compound & symmetry & case & theory & remark & result & expt. \\
\hline
Sc5PdSn4 & P4/mmm & - & DFT (PBEsol) & - & near-Fermi-level density of states (DOS, window half-width ≈ 0.2 eV) 0.912 states/eV per atom & - \\
LuMoN$_{2}$ & R$\bar{3}$m, #166 & - & r²SCAN+rVV10 & - & near-Fermi-level density of states (DOS, window half-width ≈ 0.2 eV) 0.383 states/eV per atom; average v$_{F}$ 4.569 10⁵ m/s & - \\
Ni$_{2}$VPO$_{7}$ & Cm, #8 & ferromagnetic alignment & PBEsol+U & - & maximum spin magnetic moment on a single atom 1.667 μ_B & - \\
UPt$_{5}$Al$_{2}$ & I4/mmm, #139 & - & DFT (r2SCAN) & - & near-Fermi-level density of states (DOS, window half-width ≈ 0.2 eV) 0.615 states/eV per atom; spin polarisation of the electronic states near the Fermi level 61.15 %; maximum spin magnetic moment on a single atom 2.295 μ_B & - \\
CClN & R3m, #160 & - & r²SCAN+D3(BJ)+SOC & - & harmonic average of the effective mass of holes over crystal directions 1.814 m₀ & - \\
Y2Al3Si2 & C2/m & -1.2% biaxial strain in the (100) plane & DFT (r2SCAN) & - & longest center-to-vertex distance in the Si coordination polyhedron 2.990 Å; perpendicular strain ε$_{⊥}$ along the (100) normal 0.532 % & - \\
HgAlInS$_{2}$Te$_{2}$ & C2, #5 & - & DFT (LDA) & - & conduction-band effective mass 0.13 m₀ & - \\
MoReS$_{4}$ & - & nanosheet, +3% in-plane biaxial strain & PET-MAD-S 1.6 (machine-learned potential) & - & strain energy 24.06 meV atom⁻¹; mean in-plane stress (σ$_{xx}$ + σ$_{yy}$)/2 (negative in compression) 4.387 N/m & - \\
In3Sc2N5 & C2/m & - & DFT (PBEsol) & - & harmonic average of the effective mass of holes over crystal directions 0.439 m₀ & - \\
Ti$_{2}$Al$_{2}$WRu$_{3}$ & P4mm, #99 & - & DFT (PBEsol) & - & near-Fermi-level density of states (DOS, window half-width ≈ 0.2 eV) 0.682 states/eV per atom; Hill-averaged shear modulus G$_{H}$ 84.29 GPa; modulus of elasticity (Hill average) 224.0 GPa; C$_{11}$ 329.1 GPa; C$_{12}$ 168.5 GPa; C$_{13}$ 172.1 GPa & - \\
lead zirconate titanate 50/50 & P4/mmm, #123 & - & revTPSS & - & ΔH$_{f}$ -2.38 eV/atom & - \\
HfNiPb & Pnma, #62 & - & PET-OMat-S (machine-learned potential) & - & softest optical mode frequency at q = 0 (negative if unstable) 24.89 cm⁻¹ & - \\
CoPd$_{2}$Ge$_{4}$ & C2/m, #12 & - & optPBE-vdW & doubtful: it includes the strain energy of another functional's geometry & ΔH$_{f}$ -0.21 eV/atom & - \\
TaNbPt$_{3}$ & P4mm, #99 & - & DFT (r2SCAN) & - & ΔH$_{f}$ -0.72 eV/atom & - \\
silicon dioxide & Cc, #9 & under biaxial strain of +1.5% in the (001) plane & HSE06+BSE & - & E$_{b}$ (lowest direct exciton) 1.453 eV; n$_{BSE}$(589 nm) 1.543 & unstrained SiO2 (tridymite, Cc): refractive index = 1.47 (at 589 nm, average over directions); unstrained SiO2 (α-quartz, P3121): exciton binding energy = 0.6 eV (single crystal, approximate, absorption edge minus first exciton peak) \\
TiRuCoAl & Pmmm, #47 & - & hybrid DFT (HSE06) & without LO-TO splitting & highest-frequency Γ mode without LO–TO splitting 399 cm⁻¹ & - \\